FeTaSe4, freestanding sheet, +1.2% uniaxial strain along the shortest lattice vector
functional: GGA-PBE
remark: without LO-TO splitting
highest phonon wavenumber at q = 0 (without LO–TO splitting): 307 1/cm

TiTaRu2 [P4/mmm]
functional: r²SCAN
remark: without LO-TO splitting
highest phonon wavenumber at q = 0 (without LO–TO splitting): 277 1/cm

TlAlSSe [R3m]
functional: PET-OMat-S (machine-learned potential)
remark: without LO-TO splitting
highest phonon wavenumber at q = 0 (without LO–TO splitting): 348 1/cm

YIr2 [Fd-3m], with the lattice vectors of YAl2
functional: MACE-MPA-0 (machine-learned potential)
remark: without LO-TO splitting
highest phonon wavenumber at q = 0 (without LO–TO splitting): 157 1/cm

Ba2SnTiO6 [Fm-3m], (001)-plane biaxial strain: +2%
functional: vdW-DF-C09
remark: without LO-TO splitting
highest phonon wavenumber at q = 0 (without LO–TO splitting): 732 1/cm

InBPSb [R3m]
functional: PET-OMat-S (machine-learned potential)
remark: without LO-TO splitting
highest phonon wavenumber at q = 0 (without LO–TO splitting): 663 1/cm

D019 Ti3Al, -2.25% (0001) biaxial strain, out-of-plane dimension fixed
functional: MACE-MPA-0 (machine-learned potential)
remark: without LO-TO splitting
highest phonon wavenumber at q = 0 (without LO–TO splitting): 298 1/cm

FeRu [P4/mmm], uniaxial strain ε = +0.5% along [100]
functional: GGA-PBE
remark: doubtful; without LO-TO splitting
highest phonon wavenumber at q = 0 (without LO–TO splitting): 148 1/cm